First-principles data

Crystal; Symmetry; System; Theory; Electronic DOS in a window of about ±0.4 eV centered on the Fermi energy [states/eV per atom]
Mg2HfIn; P4/mmm; neutral antisite In on the Mg sublattice, 32-atom cell; OFR2; 0.419
RhPtPdSn; Pmmm; neutral vacancy on the Sn sublattice, 32-atom cell; HSE12; 0.612